Task: estimate the r²SCAN+rVV10 result for the reaction NH2* → NH* + H* (ligand's decomposition on a metal; following NH3 → NH2* + H) on adsorbate-free Ta(110) (1.23 nm² cell).
Answer: Bader charge of the reacting N atom at the transition state -1.37 e and Bader charge of the reacting H atom at the transition state 0.00 e